Calculated properties

α-cristobalite SiO$_2$(101) with a single-silanol density of 4.9 nm⁻², band of the Si-O stretch of O bonded to Mo and Si (mixed with the Mo-O stretch of O bonded to Mo and Si; one mode per cell) at the reacting site after the step O-MoOCl3* + NH3 → O-MoOCl2(NH2)* + HCl (earlier: MoOCl4 binds at O-H and loses Cl as HCl), lateral cell size 1.6 nm²
functional: r2SCAN+rVV10
remark: not checked against measurements; the product may have lower forms
absolute IR intensity A per cell (E-field perpendicular to the surface): 730 km/mol